Q: What does HSE give for Al2 In1 Po4 Tl1 [P4/mcc]?
A: The E − E(I422 ordering) is -0.622 meV atom⁻¹.

Q: What does r²SCAN give for Y$_{6}$NiGe$_{2}$ (yttrium nickel germanide) [P$\bar{6}$2m] (-1% isotropic strain within the (10$\bar{1}$0) plane)?
A: The density of states within about 0.2 eV of the Fermi energy is 1.325 states/eV per atom, the strain energy per atom is 1.208 meV atom⁻¹ and the mean biaxial stress (tension positive) is -0.735 GPa.

Q: What does r²SCAN give for Sc$_{2}$YS (scandium yttrium sulfide) [R$\bar{3}$m]?
A: The density of states within about 0.2 eV of the Fermi energy is 1.208 states/eV per atom, the ⟨v$_{F}$⟩ is 1.747 10⁵ m/s, the G$_{VRH}$ is 26.95 GPa, the Hill-averaged Young's modulus is 70.46 GPa, the C$_{11}$ is 109.4 GPa and the C$_{12}$ is 35.21 GPa.

Task: estimate the PET-OMAD-S (machine-learned potential) result for MgC2 [C2/m].
Answer: average volume per atom 12 Å³ per atom

Q: What does r²SCAN give for BiInSb2Te6 [Imm2]?
A: The unit cell dimension a is 4.438 Å, the lattice parameter b is 6.312 Å, the unit-cell parameter c is 23.15 Å, the density ρ is 6.826 g/cm³, the average nearest-neighbor distance ⟨d$_{NN}$⟩ is 3.102 Å and the min. In–1NN distance is 3.166 Å.

Q: What does r²SCAN give for barium tetragermanate [P321] (+1.6% isotropic strain within the (11$\bar{2}$0) plane)?
A: The relative change in the (11$\bar{2}$0) interplanar spacing is -1.328 %.

Q: What does LDA give for Mn5MoSi2 [P-4m2]?
A: The magnetic moment is 0.0 μ_B/atom.

Task: estimate the HSE result for RbKNaP [P63mc].
Answer: average volume per atom 32 Å³ per atom

Q: What does LDA give for ordered Sc$_{2}$Si$_{0.5}$Ge$_{0.5}$O$_{5}$ [I$\bar{4}$m2]?
A: The calculated direct band gap is 2.619 eV.

Task: estimate the PET-MAD-S 1.6 (machine-learned potential) result for FrAg$_{2}$CuSe$_{2}$ (francium silver copper selenide) [C2/m] (remark: doubtful: it relaxed to a cell whose proportions differ from the given one's by over 8%).
Answer: formation enthalpy -0.5 eV/atom

Task: estimate the HSE result for Cl1 F3 K2 Pd1 [Amm2].
Answer: average volume per atom 21 Å³ per atom

Task: estimate the vdW-DF3-opt2 result for wurtzite cadmium(II) telluride (+2.4% [11$\bar{2}$0]/[1$\bar{1}$00] shear strain).
Answer: strain energy per atom 0.740 meV atom⁻¹ and shear stress component 0.279 GPa

Q: What does MACE-MPA-0 (machine-learned potential) give for BaRuPtO$_{6}$ (barium ruthenium platinum oxide) [P$\bar{3}$1c]?
A: The average volume per atom is 16 Å³ per atom.

Task: estimate the PBEsol+D3 result for C$_{4}$H$_{9}$N$_{7}$ [P2$_{1}$/m] (at p = 2 GPa) (remark: doubtful).
Answer: hole effective mass (harmonic mean over directions) 6.223 mₑ

Q: What does GGA-PBEsol give for HfMo$_{3}$N$_{4}$ (hafnium molybdenum nitride) [C2/m] (-3% [001] uniaxial strain, lateral dimensions fixed)?
A: The calculated bandgap is 0.0 eV.

Task: estimate the GGA-PBEsol result for BaPbHgO2Cl2 [Cm] (on the lattice of BaPbHgO2Br2).
Answer: m$_{e}$* 0.83 mₑ

Task: estimate the r²SCAN result for Ti5Ni6Cu [Immm].
Answer: average volume per atom 13 Å³ per atom

Q: What does SevenNet-l3i5 (machine-learned potential) give for Hf2Mo3Fe [R-3m]?
A: The average volume per atom is 17 Å³ per atom.

As measured, SiO2 (amorphous) has an electron mass of 0.5 m_e (film, tunnelling effective mass, thermally grown thin oxide, Fowler-Nordheim tunnelling).
Task: estimate the mBJ result for silicon dioxide [Ama2] (at p = 16 GPa).
Answer: m$_{e}$* 0.57 mₑ

Task: estimate the vdW-DF2 result for intermetallic Ca$_{2}$PtAu [Amm2].
Answer: density of states within about 0.2 eV of the Fermi energy 0.385 states/eV per atom and ⟨v$_{F}$⟩ 6.399 10⁵ m/s

Task: estimate the GGA-PBEsol result for Ba$_{2}$YZrO$_{6}$ (barium yttrium zirconium oxide) [C2/m].
Answer: optical reflectivity at a wavelength of 589 nm 7.183 %, refractive index at 589 nm 1.729, optical extinction coefficient at a wavelength of 589 nm 0.061, refractive index at 193 nm 2.518 and optical extinction coefficient at a wavelength of 193 nm 1.051

Task: estimate the GGA-PBEsol result for strontium thioindate [I422] (remark: without LO-TO splitting).
Answer: highest-frequency Γ mode without LO–TO splitting 348 cm⁻¹

Q: What does RPA@r2SCAN give for Al1 As5 B4 [Imm2]?
A: The formation enthalpy is -0.1 eV/atom.

Q: What does GGA-PBEsol give for intermetallic TiIrRhGa [I$\bar{4}$m2]?
A: The average volume per atom is 14 Å³ per atom.

Q: What does M06-SX give for Ba6 Bi2 K3 O3 Sb1 [C2/m]?
A: The calculated direct band gap is 0.700 eV.

Q: What does LDA give for S2 Se3 Te1 Zn6 [Pm]?
A: The m$_{e}$* is 0.10 mₑ.

Q: What does r²SCAN give for stillwellite-type lead borophosphate?
A: The formation enthalpy is -2.3 eV/atom.

Q: What does GGA-PBEsol give for intermetallic Fe$_{5}$Co$_{2}$Ni$_{5}$ [C2/m]?
A: The frequency of the lowest Γ-point optical mode (negative values denote imaginary frequencies) is 152.7 cm⁻¹.

Q: What does GGA-PBEsol give for SmMnGe [P4/nmm]?
A: The magnetic moment is 2.7 μ_B/atom.

Task: estimate the PET-OMat-S (machine-learned potential) result for intermetallic LaPd$_{4}$Ga [Cmmm].
Answer: average volume per atom 19 Å³ per atom

Task: estimate the r²SCAN result for Pb2Mg2SSe3 [P4mm] (+3% biaxial strain in the (110) plane, other dimensions held).
Answer: m$_{e}$* 0.40 mₑ

Task: estimate the HSEsol result for SiGe7 [P-4m2].
Answer: calculated bandgap 0.8 eV